Simulation summary

r²SCAN predicts that orthorhombic Mg₆Ag₅Al [Immm] has a mean Bader charge (Mg) of 1.55 e, a mean Bader charge (Ag) of -1.61 e and a mean Bader charge (Al) of -1.24 e. r2SCAN+U gives CoFe3V2(PO4)6 [P1] a mean Bader charge (Co) of 1.86 e, a mean Bader charge (Fe) of 2.04 e, a mean Bader charge (V) of 2.08 e, a mean Bader charge (P) of 3.90 e and a mean Bader charge (O) of -1.48 e. r2SCAN+U+rVV10 gives triclinic RbMnSn₂Br₈ [P1̄] a mean Bader charge (Rb) of 0.87 e, a mean Bader charge (Mn) of 1.37 e, a mean Bader charge (Sn) of 1.25 e and a mean Bader charge (Br) of -0.59 e. r2SCAN+rVV10 predicts that monoclinic C₇H₆N₄S₃ [P2₁] has a mean Bader charge (C) of 0.41 e, a mean Bader charge (H) of 0.06 e, a mean Bader charge (N) of -1.06 e and a mean Bader charge (S) of 0.35 e. r²SCAN predicts that Hf3NiIr2Al3 [P-62m] has a mean Bader charge (Hf) of 1.66 e, a mean Bader charge (Ni) of -3.01 e, a mean Bader charge (Ir) of -3.01 e and a mean Bader charge (Al) of 1.35 e. r²SCAN gives trigonal Sr₂Ni₃CuGe₂ [P3m1] a mean Bader charge (Sr) of 1.35 e, a mean Bader charge (Ni) of -0.47 e, a mean Bader charge (Cu) of -0.32 e and a mean Bader charge (Ge) of -0.49 e. r²SCAN gives InAsO3 [Pnma] a mean Bader charge (In) of 1.99 e, a mean Bader charge (As) of 1.78 e and a mean Bader charge (O) of -1.26 e. r²SCAN predicts that Mg3Zn2Ga4 [C2/m] has a mean Bader charge (Mg) of 1.57 e, a mean Bader charge (Zn) of -0.71 e and a mean Bader charge (Ga) of -0.83 e. r²SCAN gives cubic CaScZnGa [F4̄3m] a mean Bader charge (Ca) of 1.28 e, a mean Bader charge (Sc) of 1.40 e, a mean Bader charge (Zn) of -1.07 e and a mean Bader charge (Ga) of -1.62 e. r2SCAN+rVV10 predicts that tetragonal TaMoSb [P4/nmm] has a mean Bader charge (Ta) of 0.51 e, a mean Bader charge (Mo) of -0.26 e and a mean Bader charge (Sb) of -0.25 e. r2SCAN+U gives orthorhombic KZrVF₇ [Pnna] a mean Bader charge (K) of 0.92 e, a mean Bader charge (Zr) of 2.88 e, a mean Bader charge (V) of 1.65 e and a mean Bader charge (F) of -0.78 e. r²SCAN gives tetragonal CaTiAs [P4/nmm] a mean Bader charge (Ca) of 1.32 e, a mean Bader charge (Ti) of 0.71 e and a mean Bader charge (As) of -2.03 e. r²SCAN gives tetragonal Ba₂CuIO₆ [I4/mmm] a mean Bader charge (Ba) of 1.61 e, a mean Bader charge (Cu) of 1.01 e, a mean Bader charge (I) of 3.23 e and a mean Bader charge (O) of -1.24 e. r2SCAN+rVV10 gives triclinic C₁₄H₁₉N₇ [P1̄] a mean Bader charge (C) of 0.33 e, a mean Bader charge (H) of 0.07 e and a mean Bader charge (N) of -0.86 e. r2SCAN+U predicts that orthorhombic MnPO₄ [Pnma] has a mean Bader charge (Mn) of 1.94 e, a mean Bader charge (P) of 3.88 e and a mean Bader charge (O) of -1.46 e. r2SCAN+rVV10 gives monoclinic Ca₂MgCl₆ [C2/m] a mean Bader charge (Ca) of 1.59 e, a mean Bader charge (Mg) of 1.74 e and a mean Bader charge (Cl) of -0.82 e. r²SCAN gives monoclinic CrRh₆Ir₂ [C2/m] a mean Bader charge (Cr) of 1.06 e, a mean Bader charge (Rh) of -0.07 e and a mean Bader charge (Ir) of -0.33 e. r²SCAN predicts that monoclinic Sr₄IrIn [C2/c] has a mean Bader charge (Sr) of 1.14 e, a mean Bader charge (Ir) of -2.05 e and a mean Bader charge (In) of -2.52 e. r²SCAN predicts that monoclinic KV₂SbO₈ [C2/m] has a mean Bader charge (K) of 0.91 e, a mean Bader charge (V) of 2.28 e, a mean Bader charge (Sb) of 3.18 e and a mean Bader charge (O) of -1.08 e. r²SCAN gives TiNbCAs [P63mc] a mean Bader charge (Ti) of 1.59 e, a mean Bader charge (Nb) of 1.51 e, a mean Bader charge (C) of -1.94 e and a mean Bader charge (As) of -1.16 e. r²SCAN predicts that La2HfPt3Ge4 [P-4m2] has a mean Bader charge (La) of 1.62 e, a mean Bader charge (Hf) of 1.53 e, a mean Bader charge (Pt) of -1.33 e and a mean Bader charge (Ge) of -0.19 e. r2SCAN+rVV10 gives YbMg2Bi2 [P-3m1] a mean Bader charge (Yb) of 1.37 e, a mean Bader charge (Mg) of 1.53 e and a mean Bader charge (Bi) of -2.21 e. r²SCAN predicts that rhombohedral GaTi₄Se₈ [R3̄m] has a mean Bader charge (Ga) of 0.81 e, a mean Bader charge (Ti) of 1.68 e and a mean Bader charge (Se) of -0.94 e. r²SCAN predicts that tetragonal Na₂HgF₄ [I4₁/amd] has a mean Bader charge (Na) of 0.90 e, a mean Bader charge (Hg) of 1.31 e and a mean Bader charge (F) of -0.78 e. r2SCAN+rVV10 predicts that orthorhombic Gd₅Bi₃ [Pnma] has a mean Bader charge (Gd) of 1.06 e and a mean Bader charge (Bi) of -1.77 e. r2SCAN+rVV10 gives monoclinic C₈H₁₀FNO₄ [C2] a mean Bader charge (C) of 0.52 e, a mean Bader charge (H) of 0.27 e, a mean Bader charge (O) of -1.26 e, a mean Bader charge (N) of -1.17 e and a mean Bader charge (F) of -0.69 e. r²SCAN predicts that tetragonal PtB [I4/mmm] has a mean Bader charge (Pt) of -0.37 e and a mean Bader charge (B) of 0.37 e. r²SCAN predicts that triclinic La₃CoIn [P1] has a mean Bader charge (La) of 0.80 e, a mean Bader charge (Co) of -1.16 e and a mean Bader charge (In) of -1.25 e. r²SCAN predicts that orthorhombic Ba₄Sr₂Ca₅ [Pbam] has a mean Bader charge (Ba) of 0.59 e, a mean Bader charge (Sr) of 0.29 e and a mean Bader charge (Ca) of -0.56 e. r²SCAN gives trigonal ordered Ba₀.₅Ca₀.₅MgGa [P3̄m1] a mean Bader charge (Ba) of 1.20 e, a mean Bader charge (Ca) of 1.27 e, a mean Bader charge (Mg) of 1.18 e and a mean Bader charge (Ga) of -2.41 e. r²SCAN predicts that orthorhombic Fe₃Ni₄Pt [Pmma] has a mean Bader charge (Fe) of 0.46 e, a mean Bader charge (Ni) of -0.13 e and a mean Bader charge (Pt) of -0.88 e. r²SCAN gives tetragonal La₃HfPd₁₂ [P4/mmm] a mean Bader charge (La) of 1.46 e, a mean Bader charge (Hf) of 1.85 e and a mean Bader charge (Pd) of -0.52 e.